DFT (PBEsol) run on α-cristobalite SiO2(101) with 4.9 single silanols per nm², band of the symmetric C-H stretch of CH3 bonded to Ga (2 modes per cell) at the reacting site after the step Hf-O-H* + GaMe3 → Hf-O-GaMe2* + CH4 (earlier: HfCl4 binds at O-H and loses Cl as HCl, then H2O replaces the grafted group's Cl with OH, releasing HCl (three times)), 1.6 nm² cell (remark: not checked against measurements; the product may have lower forms; rough, from few k-points) finished: infrared intensity (per cell, summed over both in-plane directions) = 8.9 km/mol
DFT (r2SCAN) run on wurtzite ZnO (space group P6₃mc), N_O, neutral charge state with 1 unpaired electron finished: distance from N to Zn (the 3 nearest Zn) = 1.95 Å, stretching force constant between N and Zn (the 3 nearest Zn) = 6.2 eV/Å², distance from N to Zn (the 4th nearest Zn) = 1.96 Å, stretching force constant between N and Zn (the 4th nearest Zn) = 5.6 eV/Å²
DFT (r2SCAN) run on amorphous GaZnO_x (Ga/Zn = 1/2), O atom (bonded to 1 Ga and 3 Zn at 1.90 to 2.10 Å), undefected host, quenched structure no. 6 (remark: such values missed their lab check; a learned potential made the glass) finished: quadrupole coupling C_Q of ¹⁷O = -2.89 MHz, field-gradient asymmetry η = 0.79
r2SCAN on HSE06 geometries run on Si-I, complex of a gold substitutional and a vanadium interstitial, charge -1, spin 3/2, about C3v symmetry, nucleus: V with 9 Si at 2.49 to 2.72 Å and 1 Au at 2.61 Å, part of the defect and with the most spin (remark: sensitive to the k-mesh) finished: net spin on the atom (in its Voronoi cell) = 2.244 electrons